Simulation summary

Calculations on InGa3Al6As6Sb4 (C2) with PET-OMat-S+D3(BJ) (machine-learned potential) yield an E_form of -0.2 eV atom⁻¹.
Calculations on FeNi₂Pd₈ (C2/m) with PET-OMat-S (machine-learned potential) yield an E_form of 0.0 eV atom⁻¹.